amorphous In-Zn oxide (In:Zn = 1:1), In atom (neighbours O at 2.04, 2.13, 2.16, 2.25 and 2.33 Å; nearest metal Zn at 3.01 Å; 5.35 Å from the defect) at an O vacancy (charge +1; the missing O was bonded to 2 In and 1 Zn; nearest metals In at 2.0 Å, Zn at 2.1 Å, In at 2.3 Å, In at 3.1 Å and Zn at 3.8 Å)
functional: LAK on r2SCAN geometries
remark: not checked against measurements; a learned potential made the glass; it may ionize in a larger cell; the isotropic part lacks core polarization; this form is never the stable one in HSE06
isotropic ¹¹⁵In HFCC: 52.0 MHz
principal value of A(¹¹⁵In) with the smallest magnitude: 50.7 MHz
¹¹⁵In A-tensor principal value (middle by absolute value): 51.2 MHz
largest-magnitude eigenvalue of the In-115 hyperfine matrix: 54.3 MHz

dissociative electron attachment to gas-phase TiCl₃(NSi₂H₆) forming NSi₂H₆⁻ and TiCl₃
functional: ωB97M-V//ωB97X-D3(BJ)
remark: not checked against measurements
0 K thermochemical threshold energy: 0.58 eV

perovskite SrTiO₃ with 4 Sr replaced by Ca in a supercell of 8 formula units, one quasi-random cell, (001) film at +1% biaxial strain, space group Pm
functional: PBEsol
remark: not checked against measurements; for one orientation of the dopants
average in-plane normal stress (positive in tension): 1.5 GPa

adsorbed CH₃NCH₂ on the Si-terminated (011) facet of IrSi (axes chosen so that b < a < c)
functional: detailed balance with unit sticking on r2SCAN+rVV10//rev-vdW-DF2
remark: the same calculation in rev-vdW-DF2 missed its lab check on binding energies
log10 of the thermal desorption rate constant k_des in s⁻¹ at 200 °C: -3.1
log10 of the thermal desorption rate constant k_des in s⁻¹ at 300 °C: 0.5
log10 of the thermal desorption rate constant k_des in s⁻¹ at 400 °C: 2.9

gas-phase reaction WPhF5 → WF5 + Ph
functional: a collision-limit estimate on ωB97M-V//PBE0-D3(BJ)
remark: not checked against measurements
common logarithm of an upper bound on the high-pressure-limit rate constant in s⁻¹ at 200 °C: -5.4
common logarithm of an upper bound on the high-pressure-limit rate constant in s⁻¹ at 300 °C: -1.0
common logarithm of an upper bound on the high-pressure-limit rate constant in s⁻¹ at 400 °C: 2.1

amorphous SiO2 with 4.1 OH per nm², band of the antisymmetric deformation of CH3 bonded to Si (2 modes per cell) at the reacting site after the step O-H* + SiMe2(NMe2)2 → O-SiMe(NMe2)2* + CH4, 1.5 nm² cell
functional: r2SCAN+rVV10
remark: such values missed their lab check in r2SCAN+rVV10; one small patch, and a learned potential made the glass; the product may have lower forms
intensity-weighted band centre (harmonic): 1442 1/cm
harmonic freq. (deuterated, H → D): 1040 1/cm

Si2N2O (Cmc21), N on O's site next to a vacancy of O, charge +2, spin 1/2, about Cs symmetry, nucleus: N with 3 Si at 1.71 to 1.73 Å, 2.67 Å from the atom with the most spin, mean of 2 alike
functional: HSE06
integrated p spin density inside the atomic PAW sphere: 0.038 electrons

Al₃Sc (Pm3̄m, No. 221), freestanding NW (wire axis ∥ [111], D = 0.61 nm), 12 atoms/cell, cell formula Al₉Sc₃
functional: PBEsol on rescaled r2SCAN geometries
remark: functionals differ widely on its moments
DOS at E_F: 1.02 states/(eV atom)

gaseous BMeF2, name: difluoro(methyl)borane
functional: binary-encounter-Bethe (BEB) theory on Hartree-Fock orbitals with an ωB97M-V threshold
remark: not checked against measurements
electron-impact ionization rate constant (Maxwellian EEDF, T_e = 2 eV): 2.3e-17 m³/s
electron-impact ionization rate constant (Maxwellian EEDF, T_e = 3 eV): 3.4e-16 m³/s
electron-impact ionization rate constant (Maxwellian EEDF, T_e = 5 eV): 3.6e-15 m³/s
electron-impact ionization rate constant (Maxwellian EEDF, T_e = 10 eV): 2.7e-14 m³/s

the gas-phase dissociative electron attachment e⁻ + CHF2CN → CHF2⁻ + CN, parent molecule: difluoroacetonitrile
functional: ωB97M-V//ωB97X-D3(BJ)
remark: not checked against measurements
0 K thermochemical threshold energy: 4.31 eV

dissociative electron attachment to gas-phase SiH₂(NH₂) forming NH₂⁻ and SiH₂
functional: CCSD(T)//ωB97X-D3(BJ)
remark: not checked against measurements
0 K thermochemical threshold energy: 2.68 eV

gaseous C2H3F, name: fluoroethylene
functional: PBE0-D3(BJ)//ωB97X-D3(BJ)
vertical ionization potential: 10.42 eV
adiabatic IE: 10.05 eV

H-terminated Si(110) (apart from the reaction site), band of the bend of H bonded to two Si (one mode per cell) at the reacting site after the step SiH2Cl* → SiH* + HCl(g) (at two bonded surface atoms (Si-SiH2Cl and Si-H)), 1.3 nm² surface cell
functional: rev-vdW-DF2
remark: the product may have lower forms
harmonic frequency: 650 1/cm

reaction 2 Ru(C6H6)(chd)(g) + 3 SiH4(g) → Ru2Si3(s) + 2 C6H6(g) + 6 C2H2(g) + 8 H2(g), chd: 1,3-cyclohexadiene
functional: ωB97M-V with measured sublimation enthalpies and rev-vdW-DF2's formation energy of the solid
remark: this method missed its lab check
Δ_rH(298 K): 6.69 eV

Ti-substituted ZrO₂ with the tetragonal P42/nmc structure and an Ti cation fraction of 12.5%, polar-phase (111) in-plane lattice, ε_∥ = -2%, this phase in its lowest-energy epitaxial orientation, single quasirandom Zr₂₈Ti₄O₆₄ supercell
functional: r2SCAN+rVV10
remark: the tetragonal cell is distorted, and is tetragonal only on average
average dynamical charge of Ti, Born (transverse): 5.35 e
average dynamical charge of Zr, Born (transverse): 5.43 e
average dynamical charge of O, Born (transverse): -2.71 e

the reaction C2H2* → 2 CH* on Si-terminated CoSi2(111)
functional: rev-vdW-DF2
remark: this method missed its lab check; the saddle has no imaginary mode on a rigid slab
energy barrier for the surface reaction from the adsorbed initial state: 2.08 eV
transition-state energy relative to the gas-phase reactant: -0.41 eV